At the HSE06+D3(BJ) level, Nb1 Pt3 S6 Se2 [P3m1, #156] shows a near-Fermi-level density of states (DOS, window half-width ≈ 0.4 eV) of 0.170 states/eV per atom.
According to HSE12, La1 Ni1 [C2/m, #12] has a near-Fermi-level density of states (DOS, window half-width ≈ 0.4 eV) of 0.732 states/eV per atom and a highest Γ-point phonon frequency of the simulation cell of 241.2 cm-1.
According to HSE06 hybrid DFT, C4 Mo1 Ti6 Zr1 [R3m, #160] has a near-Fermi-level density of states (DOS, window half-width ≈ 0.4 eV) of 0.474 states/eV per atom.
According to DFT-LDA, MnZn6CoN2 [I4/mmm] (remark: doubtful) has a near-Fermi-level density of states (DOS, window half-width ≈ 0.4 eV) of 0.451 states/eV per atom, a spin polarisation near the Fermi level of 4.02 % and a largest atomic spin magnetic moment of 1.500 Bohr magnetons.
According to mBEEF, Au1 Hf4 Ir1 [P4/mmm, #123] has a near-Fermi-level density of states (DOS, window half-width ≈ 0.4 eV) of 0.541 states/eV per atom.
According to SG4, Ni1 V2 [C2/m, #12] has a near-Fermi-level density of states (DOS, window half-width ≈ 0.4 eV) of 1.047 states/eV per atom.
According to DFT (PBEsol), Au2 Bi2 Si1 [P2₁/m, #11] has a near-Fermi-level density of states (DOS, window half-width ≈ 0.4 eV) of 0.439 states/eV per atom, a Hill shear modulus of 10.28 GPa, a polycrystalline Young's modulus (Hill) of 29.30 GPa, a highest Γ-point phonon frequency of the simulation cell of 331.7 cm-1, a VRH Poisson's ratio of 0.425 and a polycrystalline P-wave velocity of 2.615 km s⁻¹.
At the HSE06 hybrid DFT level, NbV5 [C2/m] shows a near-Fermi-level density of states (DOS, window half-width ≈ 0.4 eV) of 1.135 states/eV per atom.
At the AM05 level, Cu3 Ir2 [C2/m, #12] shows a near-Fermi-level density of states (DOS, window half-width ≈ 0.4 eV) of 0.655 states/eV per atom.
According to AM05, Pb5 Pt6 Sn1 [R32, #155] (-2.25% biaxial strain in the (0001) plane) has a near-Fermi-level density of states (DOS, window half-width ≈ 0.4 eV) of 0.461 states/eV per atom.
At the r2SCAN meta-GGA level, Ge4 Mo1 Ta1 Ti6 [C2/m, #12] shows a near-Fermi-level density of states (DOS, window half-width ≈ 0.4 eV) of 0.692 states/eV per atom.
According to WC, Cd3 Lu1 Y2 [P-3m1, #164] has a near-Fermi-level density of states (DOS, window half-width ≈ 0.4 eV) of 0.875 states/eV per atom.
According to r2SCAN meta-GGA, Pt3 S6 Se2 [P1, #1] has a near-Fermi-level density of states (DOS, window half-width ≈ 0.4 eV) of 0.431 states/eV per atom and a highest Γ-point phonon frequency of the simulation cell of 402.8 cm-1.
At the PBEsol+SOC level, Cr1 Ga1 Ir2 O8 [Immm, #71] (remark: doubtful: the run may have ended in a false, metastable or unconverged electronic or spin state) shows a near-Fermi-level density of states (DOS, window half-width ≈ 0.4 eV) of 0.601 states/eV per atom and a largest atomic spin magnetic moment of 0.006 Bohr magnetons.
At the WC level, Au4 Si1 [I-42m, #121] shows a near-Fermi-level density of states (DOS, window half-width ≈ 0.4 eV) of 0.149 states/eV per atom.
According to DFT (PBEsol), Ge4 Si1 Sn7 [P3m1, #156] (+2.4% biaxial strain in the (0001) plane, other dimensions held) has a near-Fermi-level density of states (DOS, window half-width ≈ 0.4 eV) of 0.140 states/eV per atom, an E(ε) − E(0) of 11.71 meV atom⁻¹ and a direction-averaged in-plane stress σip (positive for tension) of 2.533 GPa.
At the DFT (PBEsol) level, Co4 Hf1 V3 [Im-3m, #229] shows a near-Fermi-level density of states (DOS, window half-width ≈ 0.4 eV) of 1.168 states/eV per atom, a spin polarisation near the Fermi level of 49.63 %, a Hill shear modulus of 65.07 GPa, a polycrystalline Young's modulus (Hill) of 176.6 GPa, a highest Γ-point phonon frequency of the simulation cell of 272.5 cm-1 and a largest atomic spin magnetic moment of 1.091 Bohr magnetons.
At the HSE06 hybrid DFT level, AlB2-type NbB₂ shows a near-Fermi-level density of states (DOS, window half-width ≈ 0.4 eV) of 0.295 states/eV per atom.
At the r2SCAN+D3(BJ) level, Hf1 Mg1 Sc2 [Cmmm, #65] shows a near-Fermi-level density of states (DOS, window half-width ≈ 0.4 eV) of 0.958 states/eV per atom.
According to rMS-RPBEl, AlInGa2N2As2 [Pm] has a near-Fermi-level density of states (DOS, window half-width ≈ 0.4 eV) of 0.038 states/eV per atom.
According to LAK, BaCuSnGe2 [I4mm] has a near-Fermi-level density of states (DOS, window half-width ≈ 0.4 eV) of 0.268 states/eV per atom.
At the DFT-LDA level, Hf2 N6 V1 Zr3 [P-62m, #189] shows a near-Fermi-level density of states (DOS, window half-width ≈ 0.4 eV) of 0.389 states/eV per atom and a largest atomic spin magnetic moment of 0.000 Bohr magnetons.
At the DFT-LDA level, Sc4Au6CuAg [I4mm] shows a near-Fermi-level density of states (DOS, window half-width ≈ 0.4 eV) of 0.363 states/eV per atom.
According to HSE06 hybrid DFT, Au1 Nb1 Zn2 [Cmmm, #65] has a near-Fermi-level density of states (DOS, window half-width ≈ 0.4 eV) of 0.335 states/eV per atom.
At the r2SCAN meta-GGA level, PdAu4Sn [P-1] shows a near-Fermi-level density of states (DOS, window half-width ≈ 0.4 eV) of 0.319 states/eV per atom and a highest Γ-point phonon frequency of the simulation cell of 142.4 cm-1.
At the MS-B86bl level, La3 O2 Sn1 [Fmmm, #69] shows a near-Fermi-level density of states (DOS, window half-width ≈ 0.4 eV) of 0.412 states/eV per atom.
According to r2SCAN-L, Sn1 Te1 [P6₃/mmc, #194] has a near-Fermi-level density of states (DOS, window half-width ≈ 0.4 eV) of 0.197 states/eV per atom.
According to WC, ScPt2Zn [Fmmm] has a near-Fermi-level density of states (DOS, window half-width ≈ 0.4 eV) of 0.312 states/eV per atom.
According to r2SCAN+D3(BJ), C5 N1 Ti3 V3 [P4/mmm, #123] has a near-Fermi-level density of states (DOS, window half-width ≈ 0.4 eV) of 0.446 states/eV per atom.
At the optB88-vdW level, Ca2 La1 Y1 Zn2 [Pm, #6] shows a near-Fermi-level density of states (DOS, window half-width ≈ 0.4 eV) of 1.000 states/eV per atom.
At the DFT-LDA level, Mg3Cd2 [C2/m] shows a near-Fermi-level density of states (DOS, window half-width ≈ 0.4 eV) of 0.329 states/eV per atom.
According to r2SCAN meta-GGA, Pb1 Se2 Ta1 [P-6m2, #187] has a near-Fermi-level density of states (DOS, window half-width ≈ 0.4 eV) of 0.403 states/eV per atom and a highest Γ-point phonon frequency of the simulation cell of 275.0 cm-1.